formula, symmetry, case, method, remark, result
"β-Si3N4(0001) (θ_F = 6.0 nm⁻², θ_NH = 6.0 nm⁻²)", -, "ligand transfer F* + AlCl3 → Cl* + AlFCl2, which hands Cl to a top Si atom (originally bonded to 3 N and 1 F), 1.50 nm² surface cell", r2SCAN+rVV10, not checked against measurements, "adsorption energy before reaction (negative if bound) -1.05 eV; overall reaction energy, separated reactants to separated products 0.42 eV; reaction energy with products still adsorbed, relative to the separated reactants -0.72 eV; desorption energy (E_des) of the gas-phase product 1.14 eV"
reaction Ti(N(CH3)2)3Cp(g) + [AlI3]2(g) + 3 H2(g) → TiAl(s) + AlCp(g) + 3/2 HN(CH3)2(g) + 3/2 CH3NCH2(g) + 6 HI(g), -, -, RPBE//rev-vdW-DF2, "this method missed its lab check, putting depositions too far uphill", "electronic contribution to the reaction energy 8.85 eV; ΔG_rxn (200 °C, each gas at 1 bar) 4.74 eV; ΔG_rxn (300 °C, each gas at 1 bar) 3.96 eV; ΔG_rxn (400 °C, each gas at 1 bar) 3.20 eV"
shorted MIM structure with cobalt-terminated CoAl(001) plates and a (001)-oriented P4mm PbTiO3 insulator, -, "16 cation planes thick, ending in TiO2 below and PbO above, CsCl-type CoAl strained to fit the film, abrupt single-domain model, at the top electrode", RPBE on r2SCAN+rVV10 geometries, "the same calculation in r2SCAN+rVV10 missed its lab check; carriers spilled into the film in r2SCAN+rVV10, so barriers and fields reflect a pinned band edge, not the interface; sensitive to spin; includes any change in the interface's bonding", Φn(P away from electrode) − Φn(P toward electrode) 0.75 eV
a Si dangling bond (backed by three O) near the interface of SiO2 on Si(111) (model 2), -, "1.2 Å into the amorphous SiO2 from interface 1, total charge 0, reaction: Si• + H2 → Si-H + H", r2SCAN+rVV10 + transition-state theory with a kT/h prefactor, one path at one site in one model; the same calculation in HSE06 missed its lab check, "log10 kf (kf in s⁻¹, ZPE-corrected) at 125 °C 9.2; log10 kf (kf in s⁻¹, ZPE-corrected) at 400 °C 10.9"
amorphous Ga-Zn oxide (Ga:Zn = 1:2), -, "Zn atom (bonded to 4 O; 3.13 Å from the defect) at an O vacancy holding two H (charge +2; as one H on metal and a hydroxyl; the missing O was bonded to 1 Ga and 3 Zn; nearest metals Zn at 1.7 Å, Zn at 2.0 Å, Zn at 2.9 Å, Ga at 3.0 Å and Zn at 3.1 Å)", r2SCAN meta-GGA, "not checked against measurements; a learned potential made the glass; includes a lasting rearrangement of the glass; without the cell's charged background, about 0.2 eV higher per unit of positive charge; with the core hole its sign may differ", initial-state Zn 1s core-level shift (CLS) from the mean Zn binding energy in the defect-free film 0.49 eV; initial-state zinc 1s core-electron binding energy minus that of the same atom without the defect 0.15 eV
ZnO, -, "N–S defect pair (N_O–S_O), charge 0, spin 1/2, about Cs symmetry, nucleus: Zn with 3 O at 1.96 Å and 1 S at 2.29 Å, 5.22 Å from the atom with the most spin", PBEsol on HSE06 geometries, -, quadrupole coupling constant of ⁶⁷Zn 14.4 MHz; N↑ − N↓ in the atom's Voronoi cell 0.019 electrons
Mo, Im-3m, "magnesium as a solute on the (110) face, unreconstructed vicinal (5 4 -1) surface, steps along [1-11], terrace width 11.5 Å, one Mg per 8.1 Å of step length, Mg substituting for a surface-layer Mo atom at the foot of the step", DFT (PBEsol), converged only to about 0.04 eV, change in work function (Φ − Φ_clean) 0.01 eV
beta-Ga2O3, C2/m, "C on O's site next to Sn on Ga's site, charge +1, on the O site with 3 Ga at 1.84 to 1.94 Å and the Ga site with 6 O at 1.94 to 2.07 Å", r2SCAN meta-GGA, -, "O Bader charge (one atom, 3.2 Å from the defect center) -1.30 e; Ga Bader charge (one atom, 3.3 Å from the defect center) 2.00 e; average net Bader charge of 2 oxygen atoms at a distance of 3.7 Å from the defect centre -1.30 e; Ga Bader charge (one atom, 4.0 Å from the defect center) 1.97 e"
Os2Al3, I4/mmm, "freestanding 0.88 nm (110) film, 4 atomic layers thick, [1-10] transport direction, T = 300 K", RPBE on rescaled r2SCAN geometries, not checked against measurements, ballistic conductance per unit width for a Fermi level shift of -0.2 eV 7.06 G₀/nm; ballistic conductance per unit width for a Fermi level shift of -0.1 eV 8.44 G₀/nm; ballistic conductance per unit width for a Fermi level shift of +0.1 eV 5.67 G₀/nm; ballistic conductance per unit width for a Fermi level shift of +0.2 eV 4.81 G₀/nm
Fe adatom on bare GaN(10-10), -, -, r2SCAN+rVV10, "this method missed its lab check on metal adatoms; a lower site may have been missed; the adatom is metastable, as it's lower once it enters or rearranges the surface", adatom binding energy relative to the free atom (negative = bound) -2.874 eV
reaction Ti(N(CH3)2)3(Cp)* → Ti(N(CH3)2)2(Cp)* + N(CH3)2* on Si-terminated C54-TiSi2(111) precovered with 3.3 N(CH3)2 per nm², -, surface cell area 1.82 nm², r2SCAN+rVV10//rev-vdW-DF2, the same calculation in rev-vdW-DF2 missed its lab check on clean surfaces' barriers, "ETS − EIS, with the adsorbed reactant as initial state 1.88 eV; transition-state energy relative to the gas-phase reactant 1.13 eV"
HfC, Fm-3m, Rh on Hf's site, r2SCAN meta-GGA, -, "QTAIM atomic charge q(Rh) 0.50 e; Rh site moment, m(Rh) 0 Bohr magnetons; defect relaxation volume -4.3 Å3; shortest Rh-C interatomic distance 2.32 Å"
"Pca2₁ Hf0.5Zr0.5O2 with 6.25% Mg on cation sites, compensated by vacancies on 3.12% of O sites", -, "film constrained in plane to the (111) net of the polar phase, biaxially strained by +2%, own lowest-energy orientation, alloy modeled by one Hf15Zr15Mg2O62 SQS", DFT (PBEsol), not checked against measurements, energy relative to the polar o-phase (Pca2_1) film -0.3 meV per formula unit
monoclinic HfO2, -, "Lu–Sn defect pair (Lu_Hf–Sn_Hf), charge +1, spin 1, about C1 symmetry, nucleus: O with 3 Hf at 2.03 to 2.16 Å, 2.79 Å from the atom with the most spin", r2SCAN on HSE06 geometries, -, ¹⁷O NQCC -1.28 MHz; N↑ − N↓ in the atom's Voronoi cell 0.065 electrons
amorphous In-Zn oxide (In:Zn = 1:3), -, "11 non-hydroxyl O atoms (those within 4 Å of the defect) at interstitial H (charge -1; as a hydroxyl; nearest metals Zn at 2.3 Å, Zn at 2.4 Å, Zn at 2.4 Å, In at 2.7 Å and Zn at 2.8 Å)", r2SCAN meta-GGA, "not checked against measurements; a learned potential made the glass; it may ionize in a larger cell; metals trap two of the electrons, and in HSE06 such forms are almost never as stable as charge +1; includes a lasting rearrangement of the glass; without the cell's charged background, about 0.2 eV higher per unit of positive charge", average defect-induced change in the initial-state O 1s binding energy of the same atoms -0.17 eV
α-cristobalite SiO2(101) with 4.9 single silanols per nm², -, "C atom (in C5H14OSbSeSi; bonded to 3 H and Si; one of 3 alike) of the adsorbed product of the step O-Sb(OEt)2* + Se(SiMe3)2 → O-Sb(OEt)(Se(SiMe3))* + SiMe3(OEt) (earlier: Sb(OEt)3 binds at O-H and loses OEt as EtOH), coverage 0.61 per nm²", r2SCAN ΔSCF on r2SCAN+rVV10 geometries, not checked against measurements; the product may have lower forms, initial-state part of the C 1s shift (relative to C bonded to 3 H and Si in gaseous Se(SiMe3)2) 0.50 eV